Calculated properties

O vacancy with added H near the amorphous HfO₂/amorphous SiO₂ interface, in the amorphous HfO₂, 1.2 Å away from interface 1 | r²SCAN (remark: one site in one model; includes a wider rearrangement of the stack; its rebonding leaves an atom further out short of a bond; its depth differs with its charge; not checked against measurements) | hydrogen binding energy with respect to interstitial H 3.8 Å into amorphous HfO₂ (positive = bound), Fermi level at the conduction-band minimum of amorphous HfO₂ 0.29 eV